B substituting for Al paired with O substituting for N at the 180° domain wall on (10-10) in wurtzite AlN, the zigzag inversion boundary IDB*, charge +1, defect at (0.333, 0.667, 0) and (0.333, 0.667, -0.5) of the non-polar parent's cell, one defect per 93 Å² of wall, wall moving held flat | PBEsol on r2SCAN+rVV10 geometries (remark: not checked against measurements; uncorrected for its images' field, which can attract the wall) | barrier to the wall stepping through the defect in the more favorable direction: 1.983 eV | migration barrier for the domain-wall step through the defect, harder direction: 2.111 eV | overall energy barrier for the domain wall to pass the defect, easier direction: 2.868 eV | overall barrier to wall passage through the defect, higher-barrier direction: 3.311 eV
aqueous WO2(OH)-OWO2OH + OH⁻ reaction (W–O cleavage, WO3 cluster model), 4 further explicit waters, etchant at 1 mol/L, hydrolysis | ωB97M-V/C-PCM//B3LYP-D4 (remark: this method missed its lab check; the metal has fewer neighbors than in many solids, so may react far more easily than its film; the metal may hold too few waters; ωB97M-V's barriers on metals are below measured ones; forms with a further bridge, which can be much lower, were left out) | largest free energy barrier at 25 °C measured from the reactants or any preceding minimum: 59.8 kJ mol⁻¹ | log10 of the Eyring rate constant per bond (s⁻¹) at 25 °C and 1 M etchant: 2.3
low-cristobalite SiO2(101) with 4.9 single silanol groups per square nanometre, reaction O-SiMe3* + AlMe3 → O-AlMe2* + SiMe4 (inhibitor's displacement; following O-H* + SiMe3(NMe2) → O-SiMe3* + HNMe2; the grafted Si is bonded to one O of the surface), 1.63 nm² cell | HSE06-D3(BJ)//r2SCAN+rVV10 (remark: not checked against measurements) | E_ads before reaction (negative = bound): -1.23 eV | reaction energy with both reactants and products at infinite separation: -0.87 eV | energy change from the separated reactants to the separated products, at the energetically preferred site found: -1.02 eV | energy of reaction from isolated reactants to adsorbed products, before any product desorbs: -1.36 eV | desorption energy E_des (gaseous product): 0.49 eV
gas-phase ion-pair formation e⁻ + HfCl3(SMe) → HfCl2(SMe)⁺ (rearranged) + Cl⁻ + e⁻ | B2GP-PLYP-D3(BJ)//ωB97X-D3(BJ) (remark: not checked against measurements) | thermodynamic threshold energy at 0 K: 8.98 eV
(Ca, Hf)-codoped w-GaN with Ca on 8.33% and Hf on 8.33% of cation sites, (0001) film at -2% biaxial strain, one quasi-random Ga40Ca4Hf4N48 cell | r2SCAN+rVV10 | effective coordination number (ECN) of Ga: 3.9 | mean bond length around Ga: 1.936 Å | effective coordination number (ECN) of Ca: 4.0 | mean bond length around Ca: 2.244 Å | effective coordination number (ECN) of Hf: 4.1 | mean bond length around Hf: 2.042 Å
pristine p(2×2)-reconstructed Si(100) with buckled dimers, C atom (bonded to H, N and C; one of 2 alike) of intact adsorbed pyridine, coverage 0.85 per nm² | PBEsol ΔSCF on r2SCAN+rVV10 geometries (remark: not checked against measurements; less sure, as electrons probably drifted into a level that the hole pulls down) | core-level C 1s binding-energy shift (relative to C bonded to H, N and C in gaseous pyridine): -0.60 eV
PtAl2 (space group Fm-3m), C on Pt's site | r2SCAN | defect relaxation volume (192-site supercell): -15.7 Å³ | d_min(defect–Al): 2.43 Å | Bader charge of the C defect atom: -2.85 e
β-Si3N4(0001) surface bearing 6.0 NH2 and 6.0 NH per nm², with adsorbed NF3, coverage 0.67 per nm², intact | HSE06-D3//r2SCAN+rVV10 (remark: not checked against measurements) | electronic adsorption energy ΔE_ads, exothermic negative: -0.16 eV
low-density a-InGaZnO4 model with ρ = 4.75 g·cm⁻³, O atom (bonded to 1 In and 2 Ga; 3.60 Å from the defect) at an O vacancy (charge 0; the missing O was bonded to 1 In, 1 Ga and 1 Zn; nearest metals In at 1.6 Å, Ga at 1.7 Å, Zn at 1.8 Å, In at 3.7 Å and Zn at 4.0 Å) | LAK on r2SCAN geometries (remark: such values missed their lab check; a learned potential made the glass) | nuclear quadrupole coupling constant C_Q of ¹⁷O: 3.69 MHz
TiB2 (titanium diboride) (space group P6/mmm, hexagonal), Cu dissolved, rich limits set by the pure elements or spontaneous vacancies, ignoring other compounds | optB86b-vdW on r2SCAN geometries (remark: the same calculation in r2SCAN missed its lab check; may not be converged with the cell's size; this route is in doubt) | activation energy for Ti-vacancy-mediated diffusion at equilibrium under Ti-rich conditions, referenced to the most stable site: 13.18 eV | activation energy for Ti-vacancy-mediated diffusion at equilibrium under B-rich conditions, referenced to the most stable site: 6.79 eV
clean strained Ge(001)-(2×1), ε_∥ = −3.0%, neutral C atom on Ge's site, 1.20 nm² cell | r2SCAN+rVV10 | mean C–host bond length ⟨d⟩ at a site in the outermost atomic layer: 1.92 Å | mean length of the C atom's bonds to the host (in the third atomic layer (between the dimer rows)): 2.07 Å | mean length of the C atom's bonds to the host (in the third atomic layer (under a dimer row)): 2.03 Å | mean length of the C atom's bonds to the host (in the fourth atomic layer (between the dimer rows)): 2.08 Å | mean length of the C atom's bonds to the host (in the fourth atomic layer (under a dimer row)): 2.04 Å | d_avg of the C–host bonds with C in atomic layer 6: 2.06 Å
bare TiSi2 (001) substrate (C54 phase), surface Ti atom (bonded to 7 Si, and to O of the adsorbate; 0.1 Å above the adsorbate-free surface's top heavy atom) beside intact adsorbed AlMe2(OiPr), coverage 0.64 per nm² | RPBE ΔSCF on r2SCAN+rVV10 geometries (remark: its lab check passed, but had no case like this; the thin slab distorts; the surface is metastable, as it has a lower form; its calibration, in a metal, may not carry over; a bond of the surface opens) | Ti 2p3/2 core-electron binding energy (CEBE) from E_F on a scale anchored to one measured line: 454.14 eV
aqueous [SiO2(C6H5O)(OH)]²⁻, tetrahedral, singlet, ligand bound by 1 phenolic O; ligand, in any protonation state: phenolate | B3LYP-D4/C-PCM with no outer waters | maximum harmonic frequency ω_max: 3814 cm-1
wurtzite GaN with Mg on 6.25% of the cation sites and Mo on 2.08% of the cation sites, stress-free, one quasi-random Ga44Mg3MoN48 cell, single domain | r2SCAN (remark: not checked against measurements) | elastic constant C11: 339 GPa | elastic constant C12: 128 GPa | elastic constant C13: 94 GPa | elastic constant C33: 359 GPa | elastic constant C44: 91 GPa
(111) surface of iridium with 25% of its fcc hollows occupied by oxygen in a 2×2 superstructure, C atom (bonded to 2 H, C and S) of intact adsorbed EtSH, coverage 0.98 per nm² | RPBE ΔSCF on r2SCAN+rVV10 geometries (remark: not checked against measurements) | core-level C 1s binding-energy shift (relative to C bonded to 2 H, C and S in gaseous EtSH, after adding the adsorbate-free surface's work function): -1.16 eV
C on Si's site near the interface of nitrided SiO2 on 4H-SiC(11-20), 6.8 Å into the 4H-SiC from interface 2, at a site bonded to 4 C, Fermi level at the VBM of 4H-SiC, against graphite and Si | r2SCAN (remark: one site in one model; not checked against measurements) | ΔE_f, charge state 0: 3.79 eV